We ran LDA on the (11-20) surface of TiCrSe2 [P-3m1] (3.6 Å film) (remark: doubtful: it includes the strain energy of another functional's geometry) and found that its surface energy is 0.67 J/m2.
When the (110) surface of HfZrO4 [I41/a] (7.2 Å film) is calculated with PBE, the surface energy is 0.91 J/m2.
We ran r²SCAN on a (11-20)-oriented surface of niobium aluminum nitride (NbAlN2) [P-3m1] (4.3 Å slab) (remark: doubtful: it includes the strain energy of another functional's geometry) and found that its surface energy is 2.63 J/m2.
We ran PBEsol on a (11-20)-oriented surface of Ge2SbV [R3m] (3.6 Å slab) and found that its surface energy is 0.83 J/m2.
When a (110)-oriented surface of intermetallic PtGa [P213] (10.4 Å slab) is calculated with PBE (remark: doubtful: it includes the strain energy of another functional's geometry), the surface energy is 1.09 J/m2.
When the (110) surface of rock-salt NaCl [Fm-3m] (7.9 Å film) is calculated with PET-MAD-S 1.6 (machine-learned potential), the surface energy is 0.39 J/m2. Experiment gives NaCl (Fm-3m) a surface energy of 0.3 J/m² (in air, splitting).
We ran PBE on a (10-10)-oriented surface of tantalum(III) nitride (TaN) [P63/mmc] (12.5 Å slab) (remark: doubtful: it includes the strain energy of another functional's geometry) and found that its surface energy is 2.10 J/m2.
We ran MEAM (force field) on a (100)-oriented surface of intermetallic PtNi6 [C2/m] (5.0 Å slab) and found that its surface energy is 1.74 J/m2.
We ran MACE-MPA-0+D3(BJ) (machine-learned potential) on the (110) surface of zinc-blende ZnSe [F-43m] (15.9 Å film) and found that its surface energy is 0.56 J/m2. As measured, the (110) surface of ZnSe (F-43m) has a surface energy of 0.6 J/m² ((110) face, fracture energy, fracture experiments).
We ran MACE-MPA-0 (machine-learned potential) on a (001)-oriented surface of B20 chromium monosilicide (11.4 Å slab) and found that its surface energy is 2.08 J/m2.
We ran optB86b-vdW on a (001)-oriented surface of distrontium copper trioxide (Sr2CuO3) [Immm] (18.8 Å slab) (remark: doubtful: it includes the strain energy of another functional's geometry) and found that its surface energy is 0.81 J/m2.
We ran PET-OMat-S (machine-learned potential) on a (010)-oriented surface of palladium nickel germanide (PdNiGe2) [Pmc21] (18.0 Å slab) and found that its surface energy is 1.25 J/m2.